DFT results

When orthorhombic AlNd3Se6 (Cmc21) is calculated with r2SCAN+rVV10 (remark: 4f moments left out), the magnetic moment is 0.0 μB per atom.
When trigonal RhSrTeO6 (P312) is calculated with HSE06 hybrid DFT (remark: the magnetic order is undecided), the magnetic moment is 0.1 μB per atom.
We ran r2SCAN meta-GGA on orthorhombic Sn3CoMn2 (Cmmm) and found that its magnetic moment is 1.4 μB per atom.
We ran HSE06 hybrid DFT on orthorhombic Ga3CuP2Se2 (Cmm2) and found that its magnetic moment is 0.0 μB per atom.
We ran r2SCAN meta-GGA on spinel disodium molybdate and found that its magnetic moment is 0.0 μB per atom.
When cubic Al3Ni4Ta (Im-3m) is calculated with r2SCAN meta-GGA, the magnetic moment is 0.0 μB per atom.
When Pr2Th3 (R-3m) is calculated with rev-vdW-DF2 (remark: 4f moments left out), the magnetic moment is 0.0 μB per atom.
When tetragonal PbMg8 (I4/mmm) is calculated with vdW-DF3-opt2, the magnetic moment is 0.0 μB per atom.
We ran r2SCAN meta-GGA on monoclinic SnLa2O5 (P21/c) and found that its magnetic moment is 0.0 μB per atom.
We ran r2SCAN+rVV10 on trigonal Pb2K2Ge2O7 (P-3) and found that its magnetic moment is 0.0 μB per atom.
We ran r2SCAN meta-GGA on AlB2-type HfB2 (P6/mmm) and found that its magnetic moment is 0.0 μB per atom.
When monoclinic BiSbTe3 (P2/m) is calculated with HSE06+D3, the magnetic moment is 0.0 μB per atom.
We ran HSE06 hybrid DFT on tetragonal palladium(II) oxide chloride (Pd2OCl2) (I41/amd) and found that its magnetic moment is 0.0 μB per atom.
When monoclinic V2Se3 (C2/m) is calculated with r2SCAN+rVV10, the magnetic moment is 0.0 μB per atom.
When B27 hafnium monoboride is calculated with r2SCAN meta-GGA, the magnetic moment is 0.0 μB per atom.
We ran DFT (PBEsol) on VPd6Al (P4/mmm) (remark: the magnetic order is undecided) and found that its magnetic moment is 0.0 μB per atom.